Calculated properties

Q: What does DFT (PBEsol) give for NiHgF6 [R-3] (remark: without LO-TO splitting)?
A: The highest phonon wavenumber at q = 0 (without LO–TO splitting) is 601 1/cm.